First-principles data

* atomic nitrogen on the Ru/Si-terminated (110) face of CsCl-structured RuSi, 0.97 nm² of surface per periodic cell: rev-vdW-DF2 Φ(θ = 1.0 nm⁻²) 5.21 eV, mean Bader charge per adsorbate at 1.0 per nm² -1.38 e
* copper (110) surface, bare before adsorption, with 2.8 × 10¹⁴ N atoms/cm² adsorbed, simulation cell with a 0.72 nm² cross-section parallel to the surface: r2SCAN+rVV10 (remark: this method missed its lab check on level shifts) electron work function 4.63 eV, work function shift with respect to the unmodified surface 0.08 eV
* MoSi2 (moly disilicide) in No. 139, unsupported (101) film with a thickness of 2.96 nm, made, atomic layers: 30, termination: Si on Mo (both surfaces), as-cut outer layer spacing: 0.99 Å: RPBE on rescaled r2SCAN geometries (remark: this method missed its lab check on elements' work functions) Φ 4.90 eV
* adlayer of hfac on Ir(211), 1.82 nm² cell, hfac: hexafluoroacetylacetonate: rev-vdW-DF2 (remark: a forced packing, past saturation) Φ(θ = 3.3 nm⁻²) 6.43 eV, mean Bader charge per adsorbate at 3.3 per nm² -0.58 e, Φ(θ = 3.8 nm⁻²) 7.13 eV, mean Bader charge per adsorbate at 3.8 per nm² -0.60 e
* pseudomorphic tungsten on platinum (110), 3-monolayer film: r2SCAN+rVV10 (remark: the program warned about an electronic state; the slab's magnetism may be an artefact) surface work function 4.45 eV, shortest interfacial bond length to substrate Pt 2.69 Å, QTAIM (Bader) charge per atom of the first layer 0.75 e, magnitude of the topmost atomic layer's Hirshfeld magnetic moment per atom (spin only) 0.26 μB, top-layer d-band centroid relative to the Fermi energy 0.10 eV
* NO overlayer on the Si-terminated (011) face of IrSi (b < a < c axis setting), 1.57 nm² of surface per periodic cell: rev-vdW-DF2 (remark: the program warned about an electronic state) Φ(θ = 10.2 nm⁻²) 5.92 eV, mean Bader charge per adsorbate at 10.2 per nm² -0.43 e
* TaAs in I41md, free-standing 1.21 nm thick (100) film, 7 atomic layers: RPBE on rescaled r2SCAN geometries (remark: this method missed its lab check on elements' work functions) Φ 4.55 eV
* WC (tungsten monocarbide) in No. 187, freestanding [2-1-10]-oriented nanowire, 0.6 nm in diameter,, 8 atoms/cell, cell formula W4C4: PBEsol on rescaled r2SCAN geometries (remark: this method missed its lab check on elements' work functions) Φ 4.76 eV